Simulation summary

[rev-vdW-DF2] NbPtAg4 (#10): electronic DOS in a window of about ±0.4 eV centered on the Fermi energy = 0.656 states/eV per atom
[GW (G₀W₀@r2SCAN)] calcium wolframate (CaWO4) (#15), neutral interstitial W, simulation box of 24 atoms: calculated energy of the lowest unoccupied state relative to the highest occupied state = 2.497 eV
[DFT-HSE06] sodium nickel dioxide (NaNiO2) (#59), (1 0 0) surface, film thickness 5.6 Å (remark: doubtful: it includes the strain energy of another functional's geometry): E_surf = 1.07 J/m^2
[DFT-HSE06] PtSnTe (#29), (1 0 0) surface, film thickness 6.5 Å (remark: doubtful): calculated minimum direct energy gap = 0.490 eV
[r2SCAN+SOC] CrFe3Ir4 (I4/mmm), (100) surface, 3.7 Å film (remark: doubtful): electronic DOS in a window of about ±0.2 eV centered on the Fermi energy = 1.089 states/eV per atom, maximum site-projected spin moment = 3.188 Bohr magnetons, maximum on-site orbital magnetic moment (absolute value) = 0.092 Bohr magnetons
[DFT-r2SCAN] Sr3Au3Al2 (#11), Cu-for-Au substitution (8-fold site), 1/12 substitution: unit-cell parameter a = 4.595 Å, lattice parameter b = 15.19 Å, c = 6.326 Å, average nearest-neighbor distance at the 2-coordinate dopant site = 2.653 Å, volumetric strain based on volume per atom = -0.165 %
[HISS] MgY2F8 (C2/m), (001) surface, 12.9 Å film (remark: doubtful: it includes the strain energy of another functional's geometry): E_surf = 0.72 J/m^2
[DFT-r2SCAN] NiAs-type CoSb (P63/mmc), Ga substituting for Sb, 1 in 16: electronic DOS in a window of about ±0.4 eV centered on the Fermi energy = 0.680 states/eV per atom
[DFT-r2SCAN] CaZn2Al2 (#67): electronic DOS in a window of about ±0.4 eV centered on the Fermi energy = 0.323 states/eV per atom
[HSEsol+SOC] AgBiOSe (#129), (1 0 1) surface, film thickness 11.0 Å: calculated minimum direct energy gap = 0.795 eV
[mBJ] BeCd3Te4 (#215), Ag-for-Be substitution, 1/4 substitution: calculated largest gap near EF = 1.943 eV, calculated energy of the lowest unoccupied state relative to the highest occupied state = 0.000 eV
[r2SCAN+SOC] SrAu3Sn3 (#59) (remark: doubtful: it includes the strain energy of another functional's geometry): ΔHf = -0.44 eV atom⁻¹